First-principles data

Zn2SSe (R3m, #160), (11-20) slab, 7.9-Å-thick slab by GGA-PBE -> electron affinity 3.79 eV
alpha-gallium(III) oxide, (0001) slab, 9.1-Å-thick slab by HSE06@PBE -> electron affinity 3.90 eV [lab value: Ga2O3 (C2/m): electron affinity 4 eV]
Al4P3As (Cm), (010) surface, 5.9 Å film by PBE+D3(BJ) -> electron affinity 5.01 eV
low quartz (silica), (0001) slab, 5.5-Å-thick slab by GGA-PBEsol -> electron affinity 4.78 eV [lab value: SiO2 (phase not stated): electron affinity 0.9 eV]
wolframite indium tantalate (P2/c, #13), (010) slab, 11.6-Å-thick slab by GGA-PBEsol -> electron affinity 3.91 eV
CuGaSTe (R3m, #160), (11-20) slab, 7.9-Å-thick slab by GGA-PBEsol -> electron affinity 4.14 eV
In4Se3S (Cm, #8), nanosheet, 1L by PBE+D3(BJ) (remark: doubtful) -> electron affinity 4.36 eV
Cd2Zn3S3Se2 (R3m, #160), (11-20) slab, 6.0-Å-thick slab by HSE06 hybrid DFT -> electron affinity 3.43 eV
InGaAs2 (Pmn21, #31), (100) slab, 6.2-Å-thick slab by HSEsol -> electron affinity 4.52 eV
tetragonal barium peroxide (I4/mmm, #139), (001) slab, 6.9-Å-thick slab by GGA-PBE -> electron affinity 1.80 eV
w-boron nitride (P63mc, #186), (11-20) slab, 12.8-Å-thick slab by SCAN -> electron affinity 2.44 eV [lab value: BN (cubic, F-43m): electron affinity -0.3 eV]
aluminum oxide (R3m, #160), (11-20) slab, 9.0-Å-thick slab by HSE06@PBE -> electron affinity 2.94 eV [lab value: Al2O3 (amorphous): electron affinity 3 eV]
KAg2SbTe4 (I-42m, #121), (100) slab, 18.3-Å-thick slab by GGA-PBEsol -> electron affinity 4.20 eV
beta-gallium(II) sulfide, nanosheet, 4-layer slab by r2SCAN+D3(BJ) -> electron affinity 3.96 eV
GaInO3 (R-3, #148), (0001) slab, 4.7-Å-thick slab by PBE0@PBE -> electron affinity 3.27 eV
Pb2SSe (P4/nmm, #129), (100) slab, 8.6-Å-thick slab by HSE06@PBE -> electron affinity 3.24 eV
boron phosphide (P63/mmc, #194), nanosheet, 1L by r2SCAN meta-GGA -> electron affinity 4.18 eV
InGa2PAs2 (P3m1, #156), (11-20) slab, 10.3-Å-thick slab by GGA-PBE -> electron affinity 4.05 eV
lutetium niobate (P21, #4), (001) slab, 10.7-Å-thick slab by GGA-PBEsol -> electron affinity 0.92 eV
Si5C3, nanosheet by HSE06 hybrid DFT -> electron affinity 3.13 eV
Mg3Zn3SSe5 (Cm, #8), (010) slab, 18.5-Å-thick slab by HSE06@PBE -> electron affinity 3.75 eV
Ge3SSeTe (P3m1), (11-20) surface, 7.9 Å film by GGA-PBEsol -> electron affinity 4.08 eV
lead selenide, (001) surface slab, about 9 Å thick, with magnesium in place of the outermost lead by HSE06@PBE -> electron affinity 4.44 eV
HfZrO4 (P21/m), (010) surface, 5.4 Å film by GGA-PBEsol -> electron affinity 2.28 eV